DFT results

Within r2SCAN meta-GGA, Y2SiO4S (Pbcm, orthorhombic) is found to have a maximum phonon wavenumber of 1024 1/cm, a highest zone-center longitudinal optical phonon frequency of 1017 1/cm, an average phonon frequency ⟨ω⟩ of 389 1/cm, a ΘD from the first moment of the phonon DOS of 746 K, a maximum phonon gap of 256 1/cm and a zero-point energy correction of 72.3 meV atom⁻¹.